r²SCAN gives orthorhombic Gd₃MnB₇ (Cmcm) a μ_0M_s of 1.87 T and a spin polarisation at the Fermi level of 16 %.
HSE06 predicts that monoclinic Tl₃YAc₂S₆ (C2/m) has a calculated electronic band gap of 2.52 eV.
r²SCAN predicts that monoclinic Ba₃Ag₄Ge₂ (C2/m) (remark: metallic, and in good metals electrons carry most of the heat) has a bulk/shear modulus ratio of 2.64, a longitudinal speed of sound of 3.19 km/s, a shear wave velocity of 1.60 km/s, a v_m of 1.79 km/s, a Debye temperature T_D of 173 K and a minimum lattice thermal conductivity κ_min of 0.37 W m-1 K-1.
r²SCAN predicts that hexagonal AuRhO₂ (P6₃/mmc) has a bulk/shear modulus ratio of 3.70, a longitudinal speed of sound of 4.87 km/s, a shear wave velocity of 2.17 km/s, a v_m of 2.45 km/s, a Debye temperature T_D of 312 K and a minimum lattice thermal conductivity κ_min of 0.94 W m-1 K-1.
r²SCAN predicts that tetragonal LaNi₂Zn₂ (I4/mmm) has a real dielectric function ε_1(633 nm) of -4.0 and an imaginary permittivity ε″ at 633 nm of 22.
r2SCAN+rVV10 gives monoclinic C₈H₂O₄F₄·2H₂O (P2₁/c) an E_form of -0.93 eV per atom.
r2SCAN+rVV10 predicts that monoclinic K₃Ac₂ScS₆ (C2/m) has a calculated direct gap E_g^dir of 2.92 eV and a calculated SOC-corrected band gap of 2.71 eV.
r²SCAN gives LaRh4As3 (P4/mmm) an elastic tensor component C11 of 232 GPa, an elastic tensor component C12 of 117 GPa, an elastic tensor component C13 of 93.7 GPa, an elastic tensor component C33 of 138 GPa, an elastic tensor component C44 of 12.6 GPa and an elastic tensor component C66 of 93.8 GPa.
r2SCAN+rVV10 gives triclinic C₁₄H₁₉CrNO₂S₂ (P-1) an E_form of -0.18 eV per atom.
r²SCAN predicts that orthorhombic Rh₆GaAl₅ (Cmmm) has a n(Al 3p) per atom summed over filled states of 2.0 and an occupied Al 3p band centre relative to E_F of -4.92 eV.
r²SCAN predicts that tetragonal Bi₂ZnO₆ (P4₂/mnm) has a mean atomic volume of 12.8 Å^3/atom.
r²SCAN predicts that orthorhombic La₃RuGe₂ (Pnma) has a La-5d N(E_F) per eV per La atom of 0.46, a La-4f N(E_F) per eV per La atom of 0.071, a Ru-4d N(E_F) per eV per Ru atom of 0.75, a Ge-4s N(E_F) per eV per Ge atom of 0.010 and a Ge-4p N(E_F) per eV per Ge atom of 0.45.
r2SCAN+U predicts that monoclinic LaNiTeO₆ (C2) has a shear elastic modulus of 55.5 GPa, a Young's modulus (Y) of 147 GPa, a Poisson ratio (ν) of 0.33, a calculated density of 5.90 g cm⁻³, a bulk modulus of 139 GPa and a universal anisotropy of 0.98.
r2SCAN+rVV10 gives monoclinic AgNb₂PS₁₀ (C2/c) a compression modulus of 26 GPa.
r2SCAN+rVV10 gives orthorhombic Ba₃SiBr₂ (Immm) a CIE 1976 lightness of 57, a color coordinate a* of -5, a CIELAB b* of 1 and a chroma C* of 5.
r2SCAN shifted to the HSE06 gap gives hexagonal BaGeTeO₆ (P-6c2) an energy at which direct absorption first reaches 1 per micrometre of 5.61 eV, a calculated energy difference ΔE (absorption onset minus band gap) of 0.66 eV, an energy at which direct absorption first reaches 10 per micrometre of 5.90 eV, a 589 nm absorption coefficient due to k-conserving transitions of 0.00 per μm and a limiting efficiency of a 0.5-micrometre-thick solar cell based on the direct absorption spectrum of 0.0 %.
r²SCAN gives ScZr2Sn (P4/mmm) an E_form of -0.40 eV per atom.
r²SCAN predicts that Cu8O8(NO3) (Fmm2) has a Cu-3d N(E_F) per eV per Cu atom of 0.12, a N-2p N(E_F) per eV per N atom of 0.001 and an O-2p N(E_F) per eV per O atom of 0.14.
r2SCAN+rVV10 predicts that triclinic C₂₃H₂₉O₄P (P1) has an electric field gradient V_zz at P of 5.68 ×10²¹ V/m² and an asymmetry parameter η of the P EFG tensor of 0.37.
r²SCAN gives tetragonal AgAlGeO₄ (I-4) an effective mass of electrons of 0.41 m_e.
r2SCAN+rVV10 predicts that monoclinic Tl₃MnPa₂S₆ (C2/m) has a mean atomic volume of 24.9 Å^3/atom.
r2SCAN+rVV10 predicts that rhombohedral Cs₂Zr₇CCl₁₈ (R-3) has an E_above_hull of 1 meV/atom, a cohesive energy per atom of 4.85 eV per atom and a calculated density of 3.76 g cm⁻³.
r2SCAN+rVV10 gives triclinic C₂₄H₃₅I₂NO₅ (P1) an average QTAIM charge of C of 0.21 e, an average QTAIM charge of H of 0.07 e, an average QTAIM charge of O of -1.15 e, an average QTAIM charge of N of -0.93 e and an average QTAIM charge of I of -0.30 e.
r2SCAN+U gives tetragonal TaMo₂O₆ (P4₂nm) a calculated density of 7.30 g cm⁻³.